Simulation summary

ordered InSe₀.₂₅S₀.₇₅ in Cc, #9 was studied in r2SCAN+rVV10, where its volume equals 25.0 Å³ per atom.